Task: estimate the LAK on r2SCAN geometries result for an O atom (bonded to 1 In and 2 Ga at 1.85 to 2.11 Å) in amorphous InGaO_x (In/Ga = 1/2) (defect-free, melt-quenched sample 4) (remark: such values missed their lab check; a learned potential made the glass).
Answer: oxygen-17 quadrupolar coupling C_Q 5.07 MHz

Q: What does LAK on r2SCAN geometries give for an O atom (bonded to 2 In, 1 Ga and 1 Zn at 1.99 to 2.23 Å) in amorphous In-Ga-Zn oxide (In:Ga:Zn = 1:2:1) (defect-free, quenched sample 5) (remark: such values missed their lab check; a learned potential made the glass)?
A: The oxygen-17 quadrupolar coupling C_Q is 4.64 MHz.

Q: What does r2SCAN with semicore states give for an O atom (bonded to 1 In and 2 Ga at 1.86 to 2.08 Å) in amorphous In-Ga oxide (In:Ga = 1:1) (defect-free, quenched sample 8) (remark: such values missed their lab check; a learned potential made the glass)?
A: The oxygen-17 quadrupolar coupling C_Q is 4.64 MHz.

Q: What does r2SCAN with semicore states give for an O atom (bonded to 2 In and 2 Zn at 1.99 to 2.14 Å) in amorphous InZnO_x (In/Zn = 1/2) (defect-free, melt-quenched sample 6) (remark: such values missed their lab check; a learned potential made the glass)?
A: The oxygen-17 quadrupolar coupling C_Q is -2.55 MHz.

Task: estimate the r2SCAN with semicore states result for an O atom (bonded to 2 In and 1 Ga at 1.86 to 2.21 Å) in amorphous In-Ga oxide (In:Ga = 2:1) (defect-free, quenched sample 5) (remark: such values missed their lab check; a learned potential made the glass; the sign means little, as η is near 1).
Answer: oxygen-17 quadrupolar coupling C_Q 5.34 MHz

Q: What does HSE06 on r2SCAN geometries give for an O atom (bonded to 3 Ga; 3.70 Å from the defect) at interstitial H (charge -1; as a hydroxyl; nearest metals Ga at 2.3 Å, Ga at 2.5 Å, Ga at 2.6 Å, Ga at 2.7 Å and Ga at 2.7 Å) in amorphous InGaO_x (In/Ga = 1/5) (remark: such values missed their lab check; a learned potential made the glass; metals trap two of the electrons, and in HSE06 such forms are almost never as stable as charge +1; includes a lasting rearrangement of the glass)?
A: The oxygen-17 quadrupolar coupling C_Q is 6.62 MHz.

Task: estimate the LAK on r2SCAN geometries result for an O atom (bonded to 3 Ga at 1.85 to 1.94 Å) in amorphous mixed oxide of indium, gallium and zinc in the atomic proportions 1:4:1 (defect-free, melt-quenched sample 5) (remark: such values missed their lab check; a learned potential made the glass).
Answer: oxygen-17 quadrupolar coupling C_Q 3.78 MHz

Task: estimate the HSE06 on r2SCAN geometries result for an O atom (bonded to 3 In; 3.64 Å from the defect) at interstitial H (charge +1; as a hydroxyl; nearest metals Zn at 2.4 Å, In at 2.6 Å, In at 2.8 Å, In at 2.8 Å and In at 3.4 Å) in amorphous InZnO_x (In/Zn = 2/1) (remark: such values missed their lab check; a learned potential made the glass; includes a lasting rearrangement of the glass).
Answer: oxygen-17 quadrupolar coupling C_Q 4.98 MHz

Task: estimate the HSE06 on r2SCAN geometries result for an O atom (bonded to 4 In; 3.48 Å from the defect) at interstitial H (charge -1; as a hydroxyl; nearest metals In at 2.6 Å, In at 2.6 Å, In at 2.7 Å, In at 2.8 Å and In at 3.1 Å) in amorphous In-Ga-Zn oxide (In:Ga:Zn = 10:1:1) (remark: such values missed their lab check; a learned potential made the glass; it may ionize in a larger cell; metals trap two of the electrons, and in HSE06 such forms are almost never as stable as charge +1).
Answer: oxygen-17 quadrupolar coupling C_Q 1.77 MHz

Task: estimate the LAK on r2SCAN geometries result for an O atom (bonded to 3 In and 1 Ga; 2.44 Å from the defect) at an O vacancy holding two H (charge 0; as two H on metals; the missing O was bonded to 3 In and 1 Ga; nearest metals Ga at 2.1 Å, In at 2.2 Å, In at 2.2 Å, In at 2.3 Å and In at 3.6 Å) in amorphous InGaO_x (In/Ga = 3/1) (remark: such values missed their lab check; a learned potential made the glass).
Answer: oxygen-17 quadrupolar coupling C_Q 1.99 MHz

Task: estimate the LAK on r2SCAN geometries result for an O atom (bonded to 1 In, 1 Ga and 2 Zn; to 2 In and 2 Zn without the defect; 2.83 Å from the defect) at interstitial H (charge -1; as a hydroxyl; nearest metals In at 2.5 Å, In at 2.6 Å, Zn at 2.6 Å, Zn at 2.7 Å and Zn at 2.7 Å) in amorphous In-Ga-Zn oxide (In:Ga:Zn = 3:1:2) (remark: such values missed their lab check; a learned potential made the glass; metals trap two of the electrons, and in HSE06 such forms are almost never as stable as charge +1; includes a lasting rearrangement of the glass).
Answer: oxygen-17 quadrupolar coupling C_Q 1.98 MHz

Q: What does LAK on r2SCAN geometries give for an O atom (bonded to 1 In, 2 Ga and 1 Zn; 3.58 Å from the defect) at interstitial H (charge +1; as a hydroxyl; nearest metals Zn at 2.3 Å, Ga at 2.3 Å, Zn at 2.8 Å, Ga at 2.9 Å and Ga at 3.0 Å) in amorphous mixed oxide of indium, gallium and zinc in the atomic proportions 1:3:2 (remark: such values missed their lab check; a learned potential made the glass; includes a lasting rearrangement of the glass)?
A: The oxygen-17 quadrupolar coupling C_Q is -1.38 MHz.

Q: What does r²SCAN give for an O atom (bonded to 3 In and 1 Zn; 3.58 Å from the defect) at an O vacancy with one H 2.3 Å away (charge -1; as H on metal; the missing O was bonded to 1 In and 3 Zn; the metals nearest to the vacant site are In at 1.5 Å, Zn at 1.7 Å, Zn at 1.9 Å, Zn at 2.4 Å and Zn at 3.4 Å) in amorphous InZnO_x (In/Zn = 1/1) (remark: such values missed their lab check; a learned potential made the glass; it may ionize in a larger cell; metals trap two of the electrons, and in HSE06 such forms are almost never as stable as charge +1)?
A: The oxygen-17 quadrupolar coupling C_Q is 2.49 MHz and the EFG asymmetry parameter η is 0.08.

Task: estimate the r²SCAN result for an O atom (bonded to 2 Ga and 1 Zn; to 3 Ga and 1 Zn without the defect; 3.68 Å from the defect) at interstitial H (charge -1; as a hydroxyl; nearest metals Ga at 2.3 Å, Ga at 2.6 Å, Ga at 2.7 Å, Zn at 3.0 Å and Ga at 3.2 Å) in amorphous Ga-Zn oxide (Ga:Zn = 5:1) (remark: such values missed their lab check; a learned potential made the glass; metals trap two of the electrons; includes a lasting rearrangement of the glass).
Answer: oxygen-17 quadrupolar coupling C_Q 5.13 MHz and EFG asymmetry parameter η 0.52

Task: estimate the LAK on r2SCAN geometries result for an O atom (bonded to 2 Ga and 1 Zn; 3.11 Å from the defect) at an O vacancy holding one H (charge +1; as H on metal; the missing O was bonded to 3 Ga; nearest metals Ga at 1.6 Å, Ga at 2.7 Å, Ga at 3.2 Å, Ga at 3.4 Å and Zn at 3.4 Å) in amorphous GaZnO_x (Ga/Zn = 2/1) (remark: such values missed their lab check; a learned potential made the glass; the sign means little, as η is near 1).
Answer: oxygen-17 quadrupolar coupling C_Q -4.80 MHz

Q: What does LAK on r2SCAN geometries give for an O atom (bonded to 1 Ga and 3 Zn at 1.92 to 2.09 Å) in amorphous Ga-Zn oxide (Ga:Zn = 1:2) (defect-free, quenched sample 3) (remark: such values missed their lab check; a learned potential made the glass)?
A: The oxygen-17 quadrupolar coupling C_Q is -3.54 MHz.